Calculated properties

| crystal | case | theory | remark | ΔEel for the reaction [eV] | reaction free energy at 200 °C with each gas at 1 bar [eV] | reaction free energy at 300 °C with each gas at 1 bar [eV] | reaction free energy at 400 °C with each gas at 1 bar [eV] |
|---|---|---|---|---|---|---|---|
| the reaction WBr5(g) + 5/3 NH3(g) → W(s) + 5/6 N2(g) + 5 HBr(g) | - | optB88-vdW//rev-vdW-DF2 | this method missed its lab check, putting depositions too far uphill | 2.59 | 0.05 | -0.35 | -0.76 |
| reaction Ir(hfac)(CO)2(g) + 5 NH3(g) → Ir(s) + 2 CO2(g) + 5 HCN(g) + 5/2 H2(g) + 6 HF(g) | hfac: hexafluoroacetylacetonate | r2SCAN+rVV10//rev-vdW-DF2 | this method missed its lab check, putting depositions too far uphill | 7.06 | -0.71 | -2.08 | -3.47 |
| reaction Ni(EtCp)2(g) + 14 H2O2(g) → Ni(s) + 14 CO2(g) + 23 H2(g) | - | optB88-vdW//rev-vdW-DF2 | this method missed its lab check, putting depositions too far uphill | -36.38 | -52.88 | -55.42 | -57.98 |
| reaction Pt(CH2CHCH2)2(g) + 1/2 O2(g) → Pt(s) + 2 CH2CCH2(g) + H2O(g) | - | RPBE//rev-vdW-DF2 | this method missed its lab check, putting depositions too far uphill | -0.45 | -1.83 | -2.09 | -2.35 |
| reaction Hf(CH3O)(MeCp)2(CH3)(g) + SiH3N(CH3)2(g) → HfSi(s) + 2 cyclo[C(CH2)CHCHCHCH](g) + CH3NCH2(g) + HCHO(g) + 3 H2(g) + CH4(g) | - | rev-vdW-DF2 | this method missed its lab check, putting depositions too far uphill | 6.39 | 1.85 | 1.05 | 0.25 |
| the reaction MoCl4(g) + 6 Si2Cl6(g) → MoSi2(s) + 10 SiCl4(g) | - | r2SCAN+rVV10//rev-vdW-DF2 | this method missed its lab check, putting depositions too far uphill | -4.73 | -6.07 | -6.30 | -6.52 |
| reaction Co(iPr-amd)2(g) + 9/10 (CH3)3CNH2(g) → Co(s) + 9/10 CH3C(CH2)NH2(g) + 39/10 CH3CH2CH3(g) + 6/5 CHCNH2(g) + 14/5 HCN(g) | iPr-amd: N,N'-diisopropylacetamidinate | r2SCAN+rVV10//rev-vdW-DF2 | this method missed its lab check, putting depositions too far uphill | 6.70 | 0.45 | -0.73 | -1.89 |
| reaction 9 ZrSi2(s) + Zr(N(CH3)2)3Cp(g) → 7 ZrSi(s) + 11 SiC(s) + 3 ZrN(s) + 23/2 H2(g) | - | RPBE//rev-vdW-DF2 | this method missed its lab check, putting depositions too far uphill | -3.82 | -11.11 | -12.10 | -13.12 |
| reaction 10 Ti(CH3)Cl3(g) + Si2Cl6(g) + 5 H2(g) → TiSi2(s) + 9 TiCl4(g) + 10 CH4(g) | - | r2SCAN+rVV10//rev-vdW-DF2 | this method missed its lab check, putting depositions too far uphill | -10.97 | -10.68 | -10.81 | -10.89 |
| reaction 1/2 [ScBr3]2(g) + 4 SiH4(g) → ScSi(s) + 3 SiH3Br(g) + 7/2 H2(g) | - | optB88-vdW//rev-vdW-DF2 | this method missed its lab check, putting depositions too far uphill | 1.46 | 0.33 | 0.11 | -0.11 |
| reaction Cu(hfac)2(g) + 5/2 [AlH(CH3)2]3(g) → CuAl(s) + Al(hfac)(CH3)2(g) + 11/2 AlH2(CH3)(g) + 7/2 CH3CCH(g) + 2 CO(g) + 6 HF(g) | hfac: hexafluoroacetylacetonate | r2SCAN+rVV10//rev-vdW-DF2 | this method missed its lab check, putting depositions too far uphill | 14.50 | 2.72 | 0.53 | -1.63 |
| reaction 13/5 Ti5Si3(s) + SiHCl3(g) → 11/5 Ti5Si4(s) + 3/2 TiCl2(s) + 1/2 TiH2(s) | - | r2SCAN+rVV10//rev-vdW-DF2 | not checked against measurements | -3.56 | -2.35 | -2.11 | -1.88 |
| reaction 2 Co(iPr-amd)2(g) + SiHCl3(g) + H2(g) → Co2Si(s) + 3 HiPr-amd(g) + CH3CH(CH3)NCCH2(g) + CH3CN(g) + 1/2 C2H4(g) + 3 HCl(g) | HiPr-amd: N,N'-diisopropylacetamidine, iPr-amd: N,N'-diisopropylacetamidinate | RPBE//rev-vdW-DF2 | this method missed its lab check, putting depositions too far uphill | 0.29 | -3.75 | -4.54 | -5.32 |
| the reaction 5 Mo(C6H6)2(g) + Si3H8(g) → Mo5Si3(s) + 10 C6H6(g) + 4 H2(g) | - | optB88-vdW//rev-vdW-DF2 | this method missed its lab check, putting depositions too far uphill | -11.07 | -16.34 | -17.41 | -18.47 |
| reaction 3/2 Ti(N(CH3)2)2Cl2(g) + 5 Al(C2H5)3(g) → TiAl(s) + 3 Al(N(CH3)2)(C2H5)2(g) + Al(C2H5)2Cl(g) + 1/2 TiCl4(g) + 7/2 C2H4(g) + 7/2 C2H6(g) | - | r2SCAN+rVV10//rev-vdW-DF2 | this method missed its lab check, putting depositions too far uphill | 0.80 | -2.08 | -2.65 | -3.20 |
| Mo(CO)6(g) + 3 H2O(g) → Mo(s) + 3 CO2(g) + 3 CO(g) + 3 H2(g) | - | rev-vdW-DF2 | this method missed its lab check, putting depositions too far uphill | 2.77 | -0.75 | -1.35 | -1.94 |
| reaction 3 Al(N(CH3)2)3(g) + 2 NiCp(NO)(g) + 9/2 H2(g) → Ni2Al3(s) + 2 CpH(g) + 3 HN(CH3)2(g) + 6 CH3NCH2(g) + 2 NH3(g) + 2 H2O(g) | - | RPBE//rev-vdW-DF2 | this method missed its lab check, putting depositions too far uphill | -2.05 | -6.68 | -7.69 | -8.68 |
| the reaction Zr(N(CH3)2)3Cp(g) + 4 Al(C2H5)3(g) → ZrAl3(s) + Al(C2H5)2Cp(g) + 3 CH3NCH2(g) + 10 C2H4(g) + 13/2 H2(g) | - | r2SCAN+rVV10//rev-vdW-DF2 | this method missed its lab check, putting depositions too far uphill | 14.21 | 2.63 | 0.61 | -1.40 |
| reaction Cu(dmap)2(g) + [AlI3]2(g) + 3 H2(g) → CuAl2(s) + Hdmap(g) + CH3N(CH3)CH2C(CH3)O(g) + 6 HI(g) | Hdmap: 1-dimethylamino-2-propanol, dmap: 1-dimethylamino-2-propoxide | RPBE//rev-vdW-DF2 | this method missed its lab check, putting depositions too far uphill | 4.44 | 1.66 | 1.14 | 0.62 |
| reaction Ni(EtCp)2(g) + 1/2 Si2Cl6(g) + 1/2 H2(g) → NiSi(s) + 2 cyclo[C(CHCH3)CHCHCHCH](g) + 3 HCl(g) | - | r2SCAN+rVV10//rev-vdW-DF2 | this method missed its lab check, putting depositions too far uphill | 3.37 | 0.96 | 0.52 | 0.08 |
| reaction 6 [AlH(CH3)2]2(g) + 1/2 [ScCl3]2(g) → Al3Sc(s) + 6 Al(CH3)3(g) + 3 Al(CH3)2Cl(g) + 6 H2(g) | - | r2SCAN+rVV10//rev-vdW-DF2 | this method missed its lab check, putting depositions too far uphill | 4.35 | -1.80 | -2.97 | -4.15 |
| reaction Ti(N(CH3)2)3Cp(g) + 33/8 SiH2Cl2(g) → TiSi(s) + 2 SiHCl3(g) + 3 CH3NCH2(g) + 9/8 SiCl2(g) + 5/2 C2H4(g) + 17/8 H2(g) | - | rev-vdW-DF2 | this method missed its lab check, putting depositions too far uphill | 5.59 | 1.24 | 0.42 | -0.41 |
| reaction 2/7 Mo5Si3(s) + Si2H6(g) → 10/7 MoSi2(s) + 3 H2(g) | - | r2SCAN+rVV10//rev-vdW-DF2 | not checked against measurements | -1.66 | -2.59 | -2.76 | -2.93 |
| the reaction 3 Mo(C6H6)2(g) + SiHCl3(g) + H2(g) → Mo3Si(s) + 6 C6H6(g) + 3 HCl(g) | - | r2SCAN+rVV10//rev-vdW-DF2 | this method missed its lab check, putting depositions too far uphill | -3.38 | -6.33 | -6.94 | -7.55 |
| 5 TiF4 (g) + 32 SiHCl3 (g) → Ti5Si3 (s) + 9 SiCl4 (g) + 20 SiCl3F (g) + 16 H2 (g) | - | RPBE//rev-vdW-DF2 | this method missed its lab check, putting depositions too far uphill | 1.85 | -0.85 | -1.29 | -1.77 |
| 3 HfI4(g) + 4 (CH3)2NNH2(g) → Hf3N4(s) + 4 CH3NCH2(g) + 12 HI(g) | - | optB88-vdW//rev-vdW-DF2 | this method missed its lab check, putting depositions too far uphill | 5.22 | -2.38 | -3.56 | -4.75 |
| reaction ZrCl4(g) + 2 SiH4(g) → ZrSi2(s) + 2 H2(g) + 4 HCl(g) | - | RPBE//rev-vdW-DF2 | this method missed its lab check, putting depositions too far uphill | 3.60 | 1.94 | 1.61 | 1.28 |
| reaction 3/4 Pt(s) + N2O(g) → 1/4 Pt3O4(s) + N2(g) | - | rev-vdW-DF2 | not checked against measurements | -1.22 | -1.18 | -1.16 | -1.15 |
| reaction 65/3 CuAl2(s) + Cu(hfac)(cod)(g) → 2/3 Al2O3(s) + 13/3 Al4C3(s) + 2 AlF3(s) + 68/3 CuAl(s) + 13/2 H2(g) | cod: 1,5-cyclooctadiene, hfac: hexafluoroacetylacetonate | RPBE//rev-vdW-DF2 | this method missed its lab check, putting depositions too far uphill | -21.44 | -24.32 | -24.55 | -24.79 |
| reaction HfI4(g) + 4 SiH4(g) → HfSi2(s) + 2 SiI2(g) + 8 H2(g) | - | rev-vdW-DF2 | this method missed its lab check, putting depositions too far uphill | 2.66 | -0.40 | -0.97 | -1.56 |
| reaction 2 Ni(iPr-amd)2(g) + SiHCl3(g) + 7 H2(g) → Ni2Si(s) + 4 CH3CH(CH3)NCHCH3(g) + 6 C2H4(g) + 3 HCl(g) + 4 NH3(g) | iPr-amd: N,N'-diisopropylacetamidinate | optB88-vdW//rev-vdW-DF2 | this method missed its lab check, putting depositions too far uphill | 3.35 | -2.97 | -4.33 | -5.65 |
| the reaction 3 MoO2Br2(g) + (CH3)3CNH2(g) → MoN(s) + 2 MoOBr3(g) + 4 CO(g) + 11/2 H2(g) | - | optB88-vdW//rev-vdW-DF2 | this method missed its lab check, putting depositions too far uphill | 8.41 | 2.11 | 1.07 | 0.02 |